Calculated properties

Compound; Space group; System; Method; Remark; Result; observed
ordered KSrZr0.375Ti0.625RuO6; R3m, #160; -; HSE06; -; theoretical band gap 1.30 eV; -
NbSbSe4; P-6m2, #187; -; r2SCAN+rVV10; -; ΔHf -0.45 eV per atom; -
ilmenite-type NbNaO3; R-3, #148; -; r2SCAN; -; "ρ_calc 4.25 g/cm3; E_coh per atom 5.95 eV per atom"; NbNaO3 (natroniobite): density 4.4 g/cm³ (natural mineral)
thallium molybdenum oxide (Tl2MoO6); C2/c, #15; -; r2SCAN; -; ΔHf -1.29 eV per atom; -
anti-K2NiF4-type Ba4Sb2O; -; -; AFQMC on cohesion (against r2SCAN); -; ΔE_coh (AFQMC − DFT) -0.08 eV per atom; -
tantalum copper silicide (TaCuSi); Pnma, #62; (112) surface; r2SCAN; -; surface energy γ 2.10 J/m2; -
bismuth tin fluoride (BiSnF5); C2/m, #12; -; r2SCAN+rVV10; -; ΔHf -2.49 eV per atom; -
MgBaGeTe4; I-4, #82; -; r2SCAN+rVV10; -; "ρ_calc 4.90 g/cm3; energy above the convex hull of competing phases 50 meV atom⁻¹; E_coh per atom 3.50 eV per atom"; -
scandium iridium oxide (Sc2IrO6); P42/mnm, #136; -; r2SCAN; -; average volume per atom 11.7 Å³ per atom; -
lanthanum nickel iridium oxide (La3Ni2IrO9); C2/c, #15; -; r2SCAN+U; -; average volume per atom 12.3 Å³ per atom; -
aluminum molybdenum oxide (Al2MoO6); P-31m, #162; -; AFQMC on cohesion (with the RPA's size correction); -; "cohesive energy from auxiliary-field quantum Monte Carlo 5.95 eV per atom; fraction of the cohesive energy due to electron correlation 44 %"; -
cesium strontium bromide (CsSrBr3); Pnma, #62; -; HSE06; -; theoretical Eg (direct) 5.80 eV; -
ordered Mg0.5Zn0.5S; I-42d, #122; -; the RPA on formation and cohesion (on r2SCAN's orbitals); -; "RPA energy of formation ΔEf -1.36 eV per atom; atomisation energy per atom within the random phase approximation (RPA) 3.35 eV per atom"; -
yttrium vanadium telluride (Y2VTe5); P-1, #2; -; r2SCAN+rVV10; the magnetic order is undecided; "highest magnetic moment on any atom 1.73 μ_B; spontaneous magnetization 0.07 T; magnitude of the spin polarization at the Fermi level 1 %; lowest energy among non-FM spin configurations, referenced to FM 0.0 meV per magnetic atom"; -
NiGaSe2; I-42d; double counting: fixed, bands: pbesol, kelvin: 600; PBEsol+DMFT at 600 K with a fixed double counting, paramagnetic; -; "DMFT spectral gap in the paramagnetic state 0.4 eV; largest long-lived local moment of the paramagnet along a single axis from dynamical mean-field theory 0.89 μ_B; largest instantaneous local magnetic moment along one axis from DMFT 1.04 μ_B"; -
gallium carbide (Ga8C); C2/m, #12; -; r2SCAN; -; average volume per atom 18.4 Å³ per atom; -